YAu2Ge2 [I4/mmm], at 3 GPa
functional: HSE06
density of states within about 0.2 eV of the Fermi level: 0.172 states/eV per atom

Mg$_{2}$Sc$_{2}$Cu$_{3}$ [R-3m]
functional: r2SCAN
density of states within about 0.2 eV of the Fermi level: 0.498 states/eV per atom

VRuO$_{4}$ [Cmmm]
functional: PBEsol+SOC
density of states within about 0.2 eV of the Fermi level: 0.607 states/eV per atom

SrZn2Ge2 [P-3m1]
functional: SG4
density of states within about 0.2 eV of the Fermi level: 0.486 states/eV per atom

ordered Sr$_{0.5}$Ca$_{0.5}$Mg$_{2}$InSn [Amm2]
functional: BEEF-vdW
density of states within about 0.2 eV of the Fermi level: 0.290 states/eV per atom

Mg2La2Sb2N [I4/mmm]
functional: HSE06
density of states within about 0.2 eV of the Fermi level: 0.270 states/eV per atom
shear modulus (Hill average): 41.93 GPa
Young's modulus (Hill average): 103.3 GPa
elastic constant C11: 113.2 GPa
elastic constant C12: 58.73 GPa
elastic constant C13: 24.19 GPa

BaAuIn$_{3}$ [I4mm]
functional: optB86b-vdW
density of states within about 0.2 eV of the Fermi level: 0.405 states/eV per atom

Sc$_{2}$HfZnN [P4/mmm], on the lattice of Sc2TiZnN
functional: LDA
density of states within about 0.2 eV of the Fermi level: 0.400 states/eV per atom

LaPdCuGa [R3m]
functional: HSE06
density of states within about 0.2 eV of the Fermi level: 0.574 states/eV per atom
mean Fermi velocity: 5.154 10⁵ m/s

ordered AgZn$_{0.5}$Cd$_{0.5}$ [I-4m2], on the lattice of Ag2ZnIn
functional: r2SCAN+D3(BJ)
density of states within about 0.2 eV of the Fermi level: 0.278 states/eV per atom
mean Fermi velocity: 13.43 10⁵ m/s

VMo [Cmmm]
functional: HSE06
density of states within about 0.2 eV of the Fermi level: 0.728 states/eV per atom
mean Fermi velocity: 6.079 10⁵ m/s

CoPt$_{8}$ [I4/mmm], -0.75% biaxial strain in the (001) plane
functional: LDA
density of states within about 0.2 eV of the Fermi level: 1.482 states/eV per atom
spin polarisation near the Fermi level: -35.17 %
largest spin moment on one atom: 2.047 μB

Heusler Zr$_{2}$TiAl
functional: LDA
density of states within about 0.2 eV of the Fermi level: 1.466 states/eV per atom
mean Fermi velocity: 2.365 10⁵ m/s
spin polarisation near the Fermi level: 4.59 %
largest spin moment on one atom: 0.338 μB

MnPt$_{2}$ [Immm]
functional: HSE06
remark: not the ground state
density of states within about 0.2 eV of the Fermi level: 0.480 states/eV per atom
spin polarisation near the Fermi level: -10.73 %
largest spin moment on one atom: 4.380 μB

Ti$_{4}$Fe [I4/m], +0.8% biaxial strain in the (001) plane
functional: BEEF-vdW
density of states within about 0.2 eV of the Fermi level: 1.343 states/eV per atom
energy relative to the unstrained cell: 0.938 meV/atom
mean in-plane stress, positive in tension: 1.852 GPa

TiTaNb2 [F-43m]
functional: HISS+SOC
density of states within about 0.2 eV of the Fermi level: 1.341 states/eV per atom
mean Fermi velocity: 4.457 10⁵ m/s

SnIn [C2/m], on the lattice of AgIn
functional: LDA
density of states within about 0.2 eV of the Fermi level: 0.452 states/eV per atom
mean Fermi velocity: 14.52 10⁵ m/s

RuCuZn [P4/nmm]
functional: LDA
density of states within about 0.2 eV of the Fermi level: 0.486 states/eV per atom

TaNbCu3Ru3 [P4mm]
functional: HSE06
density of states within about 0.2 eV of the Fermi level: 0.412 states/eV per atom

V$_{4}$W [R-3m]
functional: HSE06
density of states within about 0.2 eV of the Fermi level: 1.065 states/eV per atom

vanadium metal [P6/mmm]
functional: SCAN+rVV10
density of states within about 0.2 eV of the Fermi level: 1.141 states/eV per atom
mean Fermi velocity: 3.578 10⁵ m/s

CaAlNi$_{4}$ [F-43m]
functional: OFR2
density of states within about 0.2 eV of the Fermi level: 0.725 states/eV per atom

YTi$_{2}$N$_{3}$ [I4/mmm]
functional: r2SCAN+SOC
density of states within about 0.2 eV of the Fermi level: 0.403 states/eV per atom

CaY2Te3 [P-3m1]
functional: r2SCAN+rVV10
density of states within about 0.2 eV of the Fermi level: 0.383 states/eV per atom

MgSnHg$_{2}$S$_{4}$ [Cm]
functional: PBEsol+D3(BJ)
density of states within about 0.2 eV of the Fermi level: 0.081 states/eV per atom

Li$_{4}$IrCu [I422]
functional: r2SCAN
density of states within about 0.2 eV of the Fermi level: 0.268 states/eV per atom
Drude plasma energy (mean over directions): 3.848 eV
Drude plasma energy (in the basal plane): 2.946 eV
Drude plasma energy (along c): 5.202 eV
resistivity times mean free path, ρλ (mean over directions): 22.82 10⁻¹⁶ Ω m²
resistivity times mean free path, ρλ (in the basal plane): 31.86 10⁻¹⁶ Ω m²

In$_{3}$NbTe$_{2}$ [I4/mmm]
functional: PBEsol
density of states within about 0.2 eV of the Fermi level: 0.936 states/eV per atom

cobalt monosilicide [Pnma], -1.2% biaxial strain in the (001) plane
functional: PBEsol
density of states within about 0.2 eV of the Fermi level: 0.547 states/eV per atom
energy relative to the unstrained cell: 3.461 meV/atom
mean in-plane stress, positive in tension: -4.361 GPa

Lu$_{2}$RuNi$_{3}$ [R-3m], -2.4% biaxial strain in the (10-10) plane
functional: HSE06
density of states within about 0.2 eV of the Fermi level: 0.662 states/eV per atom
energy relative to the unstrained cell: 11.27 meV/atom
mean in-plane stress, positive in tension: -5.279 GPa

MgLaNi2Bi2 [P-3m1]
functional: HSE06
density of states within about 0.2 eV of the Fermi level: 0.392 states/eV per atom

Ga$_{2}$Al [P4/mmm]
functional: PBEsol
remark: doubtful
density of states within about 0.2 eV of the Fermi level: 0.412 states/eV per atom

Sr5Ga [P4/mmm], on the lattice of Ca5Ga
functional: HSE06
density of states within about 0.2 eV of the Fermi level: 0.651 states/eV per atom